Calculated properties

## gas-phase reaction SiPh(OMe)3 → SiHPh(OMe)2 + HCHO
ωB97M-V//PBE0-D3(BJ) results
remark: not checked against measurements
ΔH‡ (298 K), one step: 307.1 kJ/mol
single-step Gibbs free energy barrier at 298 K and 1 bar: 313 kJ/mol
single-step Gibbs free energy barrier at 500 K and 1 bar: 315 kJ/mol
single-step Gibbs free energy barrier at 700 K and 1 bar: 317 kJ/mol

## gas-phase reaction AsH2(OH) → AsH + H2O
ωB97M(2)//PBE0-D3(BJ) results
remark: not checked against measurements; the products need a change of spin
ΔH‡ (298 K), one step: 219.5 kJ/mol

## gas-phase reaction Fe(dmap)3 + H2O → Fe(OH)(dmap)2 + Hdmap, dmap: 1-dimethylamino-2-propoxo
ωB97M(2)//PBE0-D3(BJ) results
remark: not checked against measurements; the saddle lies below the separated products; the reactants first form a complex; the barrier from the reactants' complex may be much higher
enthalpy of activation at 298 K (one step, relative to separated reactants): -2.3 kJ/mol

## the gas-phase reaction SbI3 + H2O → SbI2(OH) + HI
r2SCAN-D4//PBE0-D3(BJ) results
remark: not checked against measurements; the saddle lies below the separated products; the barrier from the reactants' complex may be much higher
enthalpy of activation at 298 K (one step, relative to separated reactants): 50.8 kJ/mol

## gas-phase reaction CH3NHCH2CH2N(CH3)CH3 → CH3N(CH3)CHCH2 + CH3NH2
ωB97M(2)//PBE0-D3(BJ) results
remark: the same calculation in ωB97M-V missed its lab check on main-group barriers
enthalpy of activation at 298 K for a single step: 266.3 kJ/mol

## gas-phase reaction Al(OEt)3 → AlH(OEt)2 + MeCHO
CCSD(T)//PBE0-D3(BJ) results
remark: not checked against measurements; the saddle lies below the separated products
ΔH‡ (298 K), one step: 170.0 kJ/mol

## gas-phase reaction cyclo[C(CH2CH3)(SiI3)CHCHCHCH] → cyclo[C(CHCH3)CHCHCHCH] + SiHI3
CCSD(T)//PBE0-D3(BJ) results
remark: the same calculation in ωB97M-V missed its lab check on main-group barriers
enthalpy of activation at 298 K for a single step: 296.2 kJ/mol

## gas-phase ligand-exchange reaction SiH2Cl2 + BH3 → SiH3Cl + BH2Cl
r2SCAN-D4//ωB97X-D3(BJ) results
remark: not checked against measurements
enthalpy of activation at 298 K (singlet pathway, from separated reactants): 25.8 kJ/mol

## the gas-phase reaction B(NEt2)3 + H2S → B(NEt2)2(SH) + HNEt2
CCSD(T)//PBE0-D3(BJ) results
remark: not checked against measurements; the barrier from the reactants' complex may be much higher
enthalpy of activation at 298 K (one step, relative to separated reactants): 72.5 kJ/mol

## gas-phase reaction BeEt2 → BeHEt + C2H4
r2SCAN-D4//PBE0-D3(BJ) results
remark: not checked against measurements; the saddle lies below the separated products
ΔH‡ (298 K), one step: 113.4 kJ/mol

## gas-phase reaction SiH3(NEt2) + NH3 → SiH2(NH2)(NEt2) + H2
ωB97M(2)//PBE0-D3(BJ) results
remark: not checked against measurements; the barrier from the reactants' complex may be much higher
enthalpy of activation at 298 K (one step, relative to separated reactants): 147.7 kJ/mol

## protolytic cleavage of a ligand from IrF6 by HN(CH3)2 yielding Ir(N(CH3)2)F5 and HF in the gas phase
ωB97M-V//ωB97X-D3(BJ) results
remark: this method missed its lab check on activation energies; spin-contaminated; strong spin-orbit coupling is left out
H(TS) − H(separated reactants) at 298 K on the doublet (S = 1/2) surface: -4.6 kJ/mol

## the gas-phase oxygen transfer Ir(acac)(CO) + N2O → IrO(acac)(CO) + N2, acac: acetylacetonate
PW6B95-D3(BJ)//ωB97X-D3(BJ) results
remark: the same calculation in ωB97M-V missed its lab check on activation energies; strong spin-orbit coupling is left out
ΔH‡(298 K) relative to separated reactants on the triplet surface: 77.5 kJ/mol

## protolytic cleavage of a ligand from TiCl4 by (CH3)3CNH2 yielding Ti((CH3)3CNH)Cl3 and HCl in the gas phase
PBE0-D3(BJ)//ωB97X-D3(BJ) results
remark: the same calculation in ωB97M-V missed its lab check on activation energies
enthalpy of activation at 298 K (singlet pathway, from separated reactants): 42.2 kJ/mol

## gas-phase reaction Ti(NMe2)3(OtBu) → Ti(NMe2)3(OH) + Me2C=CH2
PBE0-D3(BJ)//ωB97M-V results
remark: not checked against measurements
ΔH‡ (298 K), one step: 240.8 kJ/mol

## gas-phase reaction SeH(NEt2) → SeH(NHEt) + C2H4
ωB97M(2)//PBE0-D3(BJ) results
remark: not checked against measurements
ΔH‡ (298 K), one step: 281.7 kJ/mol

## gas-phase reaction SiMe3(NC4H8) + H2O → SiMe2(NC4H8)(OH) + CH4, NC4H8: pyrrolidino
PBE0-D3(BJ) results
remark: not checked against measurements; the barrier from the reactants' complex may be much higher
enthalpy of activation at 298 K (one step, relative to separated reactants): 172.4 kJ/mol
S(TS) − ΣS(separated reactants) at 298 K and 1 bar, one step: -171 J/(mol K)

## the gas-phase ligand exchange GeCl4 + SiH(CH3)3 → GeHCl3 + SiCl(CH3)3
r2SCAN-D4//ωB97X-D3(BJ) results
remark: not checked against measurements
enthalpy of activation at 298 K (singlet pathway, from separated reactants): 131.0 kJ/mol

## gas-phase reaction Al(CH3)3 + Si(OH)(CH3)(OSiH3)2 → Al(OSi(CH3)(OSiH3)2)(CH3)2 + CH4, second reactant: a molecular model of a silanol beside a methyl; surface modeled: a low-k organosilicate
ωB97M-V//ωB97X-D3(BJ) results
remark: not checked against measurements
enthalpy of activation at 298 K (singlet pathway, from separated reactants): -32.2 kJ/mol

## the gas-phase reaction Hf(CH3O)(MeCp)2(CH3) + SiH3NHSiH3 → Hf(N(SiH3)2)(CH3O)(MeCp)2 + CH4, second reactant: a molecular model of an imide bridge; surface modeled: silicon nitride
ωB97M-V//ωB97X-D3(BJ) results
remark: not checked against measurements
enthalpy of activation at 298 K (singlet pathway, from separated reactants): 83.7 kJ/mol

## gas-phase reaction CH3C(O)OH + cyclo[OSiH2OSiH2] → CH3C(O)OSiH2OSiH2OH, second reactant: a molecular model of a siloxane ring of two Si; surface modeled: silica
CCSD(T)//ωB97X-D3(BJ) results
remark: not checked against measurements
enthalpy of activation at 298 K (singlet pathway, from separated reactants): -26.7 kJ/mol

## gas-phase reaction Al(OiPr)3 → Al(OH)(OiPr)2 + propene
ωB97M-V//PBE0-D3(BJ) results
remark: not checked against measurements
ΔH‡ (298 K), one step: 258.5 kJ/mol
single-step Gibbs free energy barrier at 298 K and 1 bar: 253 kJ/mol
single-step Gibbs free energy barrier at 500 K and 1 bar: 248 kJ/mol
single-step Gibbs free energy barrier at 700 K and 1 bar: 244 kJ/mol

## the gas-phase reaction Ru(dmpd)2 + H2 → Ru(dmpd)H + Hdmpd, dmpd: 2,4-dimethylpentadienyl
CCSD(T)//PBE0-D3(BJ) results
remark: not checked against measurements; the saddle lies below the separated products; oxidative addition wasn't searched
enthalpy of activation at 298 K (one step, relative to separated reactants): 108.7 kJ/mol

## gas-phase ligand-exchange reaction Co(CH2CHCH2)(CO)3 + SiH2Cl2 → CoCl(CO)3 + SiH2ClCH2CHCH2
r2SCAN-D4//ωB97X-D3(BJ) results
remark: not checked against measurements; part of the path wasn't followed, so the barrier may be higher
enthalpy of activation at 298 K (singlet pathway, from separated reactants): 163.4 kJ/mol

## gas-phase protolysis RhCp(CO)2 + N2H4 → Rh(NH2NH)(CO)2 + CpH
PW6B95-D3(BJ)//ωB97X-D3(BJ) results
remark: the same calculation in ωB97M-V missed its lab check on activation energies
enthalpy of activation at 298 K (singlet pathway, from separated reactants): 128.8 kJ/mol

## homogeneous gas reaction SiCl4 + SiF2 → SiCl3SiClF2 (bond insertion)
PBE0-D3(BJ)//ωB97X-D3(BJ) results
remark: the same calculation in ωB97M-V missed its lab check on activation energies
enthalpy of activation at 298 K (singlet pathway, from separated reactants): 50.2 kJ/mol

## gas-phase reaction Hf(NMe2)3(OiPr) → Hf(NMe2)3(OH) + propene
CCSD(T)//PBE0-D3(BJ) results
remark: not checked against measurements
ΔH‡ (298 K), one step: 275.2 kJ/mol

## the gas-phase reaction Cu(acac)2 + HF → CuF(acac) + Hacac, acac: acetylacetonato
r2SCAN-D4//PBE0-D3(BJ) results
remark: not checked against measurements; the saddle lies below the separated products; the barrier from the reactants' complex may be much higher
enthalpy of activation at 298 K (one step, relative to separated reactants): 6.9 kJ/mol

## gas-phase reaction TiCp2HMe → TiCp2 + CH4
r2SCAN-D4//PBE0-D3(BJ) results
remark: not checked against measurements; the products need a change of spin
ΔH‡ (298 K), one step: 66.0 kJ/mol

## gas-phase reaction Sc(acac)3 → Sc(acac)2(CH3) + CH3C(O)CHCO, acac: acetylacetonate
ωB97M-V results
remark: this method missed its lab check on main-group barriers; the saddle lies below the separated products; a bond opens before this saddle, over an unknown barrier
enthalpy of activation at 298 K for a single step: 304.2 kJ/mol
ΔS‡ at 298 K and 1 bar for one step: 16 J/(mol K)

## gas-phase abstraction WH2Cp2 + NH2 → WHCp2 + NH3
r2SCAN-D4//ωB97X-D3(BJ) results
remark: the same calculation in ωB97M-V missed its lab check on activation energies; strong spin-orbit coupling is left out
H(TS) − H(separated reactants) at 298 K on the doublet (S = 1/2) surface: -14.8 kJ/mol

## gas-phase oxidative addition WCp2 + NH3 → WH(NH2)Cp2
ωB97M-V//ωB97X-D3(BJ) results
remark: this method missed its lab check on activation energies; strong spin-orbit coupling is left out
ΔH‡(298 K) relative to separated reactants on the triplet surface: 147.8 kJ/mol